First-principles data

scalar-relativistic PBE0 run on free pair of neutral rhenium and bismuth atoms, lowest electronic state found, relative to the separate atoms (remark: not checked against measurements) finished: interaction energy (0.45 Å apart) = 8135.1 eV, interaction energy (0.5 Å apart) = 5642.8 eV, interaction energy (0.6 Å apart) = 2932.7 eV, interaction energy (0.7 Å apart) = 1642.6 eV, interaction energy (0.8 Å apart) = 962.0 eV, interaction energy (0.9 Å apart) = 584.5 eV
scalar-relativistic MP2 run on an isolated pair of neutral Cu and In atoms, lowest electronic state found, relative to the separate atoms (remark: not checked against measurements; less sure, as one determinant describes the pair poorly) finished: interaction energy (1 Å apart) = 161.0 eV, interaction energy (1.1 Å apart) = 101.5 eV
scalar-relativistic MP2 run on free pair of neutral nickel and cesium atoms, lowest electronic state found, relative to the separate atoms (remark: not checked against measurements; less sure, as one determinant describes the pair poorly) finished: interaction energy (0.5 Å apart) = 2221.2 eV, interaction energy (2 Å apart) = 1.422 eV, interaction energy (2.2 Å apart) = -0.023 eV
scalar-relativistic PBE0 run on free pair of neutral cadmium and indium atoms, lowest electronic state found, relative to the separate atoms (remark: not checked against measurements) finished: interaction energy (0.35 Å apart) = 8947.2 eV, interaction energy (0.4 Å apart) = 6183.8 eV, interaction energy (0.45 Å apart) = 4477.8 eV, interaction energy (0.5 Å apart) = 3339.3 eV, interaction energy (0.6 Å apart) = 1903.3 eV, interaction energy (0.7 Å apart) = 1094.0 eV
scalar-relativistic PBE0 run on free pair of neutral palladium and iodine atoms, lowest electronic state found, relative to the separate atoms (remark: not checked against measurements) finished: interaction energy (1.4 Å apart) = 44.75 eV, interaction energy (1.5 Å apart) = 27.93 eV, interaction energy (1.6 Å apart) = 17.03 eV, interaction energy (1.8 Å apart) = 5.278 eV, interaction energy (2 Å apart) = 0.347 eV, interaction energy (2.2 Å apart) = -1.561 eV
scalar-relativistic MP2 run on an isolated pair of neutral S and In atoms, lowest electronic state found, relative to the separate atoms (remark: not checked against measurements) finished: interaction energy (1.3 Å apart) = 31.98 eV, interaction energy (1.4 Å apart) = 20.07 eV, interaction energy (1.5 Å apart) = 11.86 eV, interaction energy (1.6 Å apart) = 6.227 eV, interaction energy (1.8 Å apart) = -0.038 eV, interaction energy (2 Å apart) = -2.512 eV
scalar-relativistic MP2 run on free pair of neutral sodium and thallium atoms, lowest electronic state found, relative to the separate atoms (remark: not checked against measurements; lacks spin-orbit coupling, which matters here) finished: interaction energy (0.9 Å apart) = 183.0 eV, interaction energy (1 Å apart) = 119.3 eV, interaction energy (1.1 Å apart) = 77.18 eV, interaction energy (1.2 Å apart) = 50.35 eV, interaction energy (1.3 Å apart) = 33.33 eV, interaction energy (1.4 Å apart) = 22.44 eV
scalar-relativistic Hartree-Fock run on free pair of neutral niobium and barium atoms, lowest electronic state found, relative to the separate atoms (remark: not checked against measurements) finished: interaction energy (0.8 Å apart) = 658.7 eV, interaction energy (0.9 Å apart) = 426.2 eV, interaction energy (1 Å apart) = 284.3 eV, interaction energy (1.1 Å apart) = 192.3 eV, interaction energy (1.2 Å apart) = 131.0 eV, interaction energy (1.3 Å apart) = 89.44 eV
scalar-relativistic PBE0 run on free pair of neutral helium and rubidium atoms, lowest electronic state found, relative to the separate atoms (remark: not checked against measurements) finished: interaction energy (0.7 Å apart) = 76.79 eV, interaction energy (0.8 Å apart) = 51.17 eV, interaction energy (0.9 Å apart) = 35.66 eV, interaction energy (1 Å apart) = 25.49 eV, interaction energy (1.1 Å apart) = 18.40 eV, interaction energy (1.2 Å apart) = 13.28 eV
scalar-relativistic LDA run on free pair of neutral chlorine and argon atoms, lowest electronic state found, relative to the separate atoms (remark: not checked against measurements) finished: interaction energy (0.15 Å apart) = 10745.7 eV, interaction energy (0.2 Å apart) = 6167.8 eV, interaction energy (0.25 Å apart) = 3915.7 eV, interaction energy (0.3 Å apart) = 2708.9 eV, interaction energy (0.35 Å apart) = 1884.8 eV, interaction energy (0.4 Å apart) = 1336.2 eV
scalar-relativistic PBE0 run on free pair of neutral lanthanum and iridium atoms, lowest electronic state found, relative to the separate atoms (remark: not checked against measurements; lacks spin-orbit coupling, which matters here) finished: interaction energy (1.8 Å apart) = -1.917 eV, interaction energy (2 Å apart) = -5.867 eV
scalar-relativistic Hartree-Fock run on free pair of neutral beryllium and vanadium atoms, lowest electronic state found, relative to the separate atoms (remark: not checked against measurements) finished: interaction energy (1.3 Å apart) = 8.694 eV, interaction energy (1.4 Å apart) = 6.445 eV, interaction energy (1.5 Å apart) = 4.873 eV, interaction energy (1.6 Å apart) = 3.756 eV, interaction energy (1.8 Å apart) = 2.102 eV, interaction energy (2 Å apart) = 1.104 eV
scalar-relativistic LDA run on free pair of neutral indium and lanthanum atoms, lowest electronic state found, relative to the separate atoms (remark: not checked against measurements) finished: interaction energy (0.8 Å apart) = 733.3 eV, interaction energy (0.9 Å apart) = 460.4 eV, interaction energy (1 Å apart) = 290.7 eV, interaction energy (1.1 Å apart) = 187.5 eV, interaction energy (1.2 Å apart) = 124.5 eV, interaction energy (1.3 Å apart) = 84.75 eV
scalar-relativistic LDA run on an isolated pair of neutral Zr and Ag atoms, lowest electronic state found, relative to the separate atoms (remark: not checked against measurements) finished: interaction energy (1.3 Å apart) = 50.27 eV, interaction energy (1.4 Å apart) = 31.85 eV, interaction energy (1.5 Å apart) = 19.96 eV, interaction energy (1.6 Å apart) = 12.19 eV, interaction energy (1.8 Å apart) = 3.783 eV, interaction energy (2 Å apart) = 0.015 eV
scalar-relativistic PBE0 run on free pair of neutral magnesium and tin atoms, lowest electronic state found, relative to the separate atoms (remark: not checked against measurements) finished: interaction energy (0.5 Å apart) = 1143.4 eV, interaction energy (0.6 Å apart) = 658.8 eV, interaction energy (0.7 Å apart) = 408.6 eV, interaction energy (0.8 Å apart) = 263.1 eV, interaction energy (0.9 Å apart) = 165.5 eV, interaction energy (1 Å apart) = 104.6 eV
scalar-relativistic CCSD(T) run on free pair of neutral xenon and cesium atoms, lowest electronic state found, relative to the separate atoms (remark: not checked against measurements) finished: interaction energy (0.9 Å apart) = 550.2 eV, interaction energy (1 Å apart) = 368.2 eV, interaction energy (1.1 Å apart) = 255.7 eV, interaction energy (1.2 Å apart) = 182.7 eV, interaction energy (1.3 Å apart) = 133.2 eV, interaction energy (1.4 Å apart) = 98.16 eV
scalar-relativistic PBE0 run on free pair of neutral fluorine and iron atoms, lowest electronic state found, relative to the separate atoms (remark: not checked against measurements) finished: interaction energy (0.125 Å apart) = 11312.9 eV, interaction energy (0.15 Å apart) = 8183.1 eV, interaction energy (0.2 Å apart) = 4645.1 eV, interaction energy (0.25 Å apart) = 2881.3 eV, interaction energy (0.3 Å apart) = 1921.9 eV, interaction energy (0.35 Å apart) = 1344.9 eV
scalar-relativistic MP2 run on free pair of neutral rubidium and thallium atoms, lowest electronic state found, relative to the separate atoms (remark: not checked against measurements) finished: interaction energy (0.45 Å apart) = 4963.6 eV, interaction energy (0.5 Å apart) = 3533.5 eV, interaction energy (0.6 Å apart) = 1922.1 eV, interaction energy (0.7 Å apart) = 1130.6 eV, interaction energy (0.8 Å apart) = 689.0 eV, interaction energy (0.9 Å apart) = 426.4 eV
scalar-relativistic r2SCAN run on an isolated pair of neutral Be and Kr atoms, lowest electronic state found, relative to the separate atoms (remark: not checked against measurements) finished: interaction energy (0.35 Å apart) = 900.2 eV, interaction energy (0.4 Å apart) = 654.2 eV, interaction energy (0.45 Å apart) = 479.8 eV, interaction energy (0.5 Å apart) = 357.6 eV, interaction energy (0.6 Å apart) = 210.9 eV, interaction energy (0.7 Å apart) = 134.3 eV
scalar-relativistic r2SCAN run on free pair of neutral boron and silver atoms, lowest electronic state found, relative to the separate atoms (remark: not checked against measurements) finished: interaction energy (0.9 Å apart) = 57.34 eV, interaction energy (1 Å apart) = 34.07 eV, interaction energy (1.1 Å apart) = 20.37 eV, interaction energy (1.2 Å apart) = 11.99 eV, interaction energy (1.3 Å apart) = 6.705 eV, interaction energy (1.4 Å apart) = 3.300 eV
scalar-relativistic MP2 run on free pair of neutral zinc and bromine atoms, lowest electronic state found, relative to the separate atoms (remark: not checked against measurements) finished: interaction energy (1.4 Å apart) = 16.78 eV, interaction energy (1.5 Å apart) = 9.868 eV, interaction energy (1.6 Å apart) = 5.332 eV, interaction energy (1.8 Å apart) = 0.506 eV, interaction energy (2 Å apart) = -1.334 eV, interaction energy (2.2 Å apart) = -1.831 eV
scalar-relativistic ωB97M-V run on free pair of neutral magnesium and zinc atoms, lowest electronic state found, relative to the separate atoms (remark: not checked against measurements) finished: interaction energy (1.1 Å apart) = 39.07 eV, interaction energy (1.2 Å apart) = 26.75 eV, interaction energy (1.3 Å apart) = 19.00 eV, interaction energy (1.4 Å apart) = 13.90 eV, interaction energy (1.5 Å apart) = 10.39 eV, interaction energy (1.6 Å apart) = 7.833 eV
scalar-relativistic Hartree-Fock run on free pair of neutral arsenic and rubidium atoms, lowest electronic state found, relative to the separate atoms (remark: not checked against measurements) finished: interaction energy (1.3 Å apart) = 51.11 eV, interaction energy (1.4 Å apart) = 35.41 eV, interaction energy (1.5 Å apart) = 24.80 eV, interaction energy (1.6 Å apart) = 17.63 eV, interaction energy (1.8 Å apart) = 9.452 eV, interaction energy (2 Å apart) = 5.535 eV
scalar-relativistic CCSD(T) run on an isolated pair of neutral Ar and K atoms, lowest electronic state found, relative to the separate atoms (remark: not checked against measurements) finished: interaction energy (1.6 Å apart) = 15.16 eV, interaction energy (1.8 Å apart) = 7.863 eV, interaction energy (2 Å apart) = 3.952 eV, interaction energy (2.2 Å apart) = 1.951 eV, interaction energy (2.4 Å apart) = 0.962 eV, interaction energy (2.6 Å apart) = 0.484 eV
scalar-relativistic LDA run on free pair of neutral hydrogen and manganese atoms, lowest electronic state found, relative to the separate atoms (remark: not checked against measurements) finished: interaction energy (0.05 Å apart) = 5046.5 eV, interaction energy (0.07 Å apart) = 3202.8 eV, interaction energy (0.1 Å apart) = 1901.8 eV, interaction energy (0.125 Å apart) = 1345.0 eV, interaction energy (0.15 Å apart) = 1001.2 eV, interaction energy (0.2 Å apart) = 607.2 eV
scalar-relativistic CCSD(T) run on free pair of neutral antimony and lead atoms, lowest electronic state found, relative to the separate atoms (remark: not checked against measurements) finished: interaction energy (0.9 Å apart) = 581.4 eV, interaction energy (1 Å apart) = 369.1 eV, interaction energy (1.1 Å apart) = 235.4 eV
scalar-relativistic r2SCAN run on free pair of neutral indium and iodine atoms, lowest electronic state found, relative to the separate atoms (remark: not checked against measurements) finished: interaction energy (0.8 Å apart) = 741.4 eV, interaction energy (0.9 Å apart) = 473.6 eV, interaction energy (1 Å apart) = 300.4 eV, interaction energy (1.1 Å apart) = 191.9 eV, interaction energy (1.2 Å apart) = 124.4 eV, interaction energy (1.3 Å apart) = 81.84 eV
scalar-relativistic MP2 run on free pair of neutral oxygen and zinc atoms, lowest electronic state found, relative to the separate atoms (remark: not checked against measurements) finished: interaction energy (0.9 Å apart) = 50.58 eV, interaction energy (1 Å apart) = 28.99 eV, interaction energy (1.1 Å apart) = 15.39 eV, interaction energy (1.2 Å apart) = 7.135 eV, interaction energy (1.3 Å apart) = 2.400 eV, interaction energy (1.4 Å apart) = -0.197 eV
scalar-relativistic CCSD(T) run on free pair of neutral phosphorus and titanium atoms, lowest electronic state found, relative to the separate atoms (remark: not checked against measurements) finished: interaction energy (0.45 Å apart) = 982.3 eV, interaction energy (0.5 Å apart) = 734.8 eV, interaction energy (0.6 Å apart) = 442.7 eV, interaction energy (0.7 Å apart) = 285.5 eV, interaction energy (0.8 Å apart) = 184.7 eV, interaction energy (0.9 Å apart) = 114.6 eV
scalar-relativistic MP2 run on free pair of neutral neon and zirconium atoms, lowest electronic state found, relative to the separate atoms (remark: not checked against measurements) finished: interaction energy (0.3 Å apart) = 3127.9 eV, interaction energy (0.35 Å apart) = 2130.2 eV, interaction energy (0.4 Å apart) = 1509.9 eV, interaction energy (0.45 Å apart) = 1107.2 eV, interaction energy (0.5 Å apart) = 830.3 eV, interaction energy (0.6 Å apart) = 472.1 eV
scalar-relativistic CCSD(T) run on free pair of neutral oxygen and iron atoms, lowest electronic state found, relative to the separate atoms (remark: not checked against measurements) finished: interaction energy (0.4 Å apart) = 848.8 eV, interaction energy (0.45 Å apart) = 599.9 eV, interaction energy (0.5 Å apart) = 419.8 eV, interaction energy (0.6 Å apart) = 212.2 eV, interaction energy (0.7 Å apart) = 112.5 eV, interaction energy (0.8 Å apart) = 62.39 eV
scalar-relativistic ωB97M-V run on free pair of neutral fluorine and chromium atoms, lowest electronic state found, relative to the separate atoms (remark: not checked against measurements) finished: interaction energy (1.5 Å apart) = -3.396 eV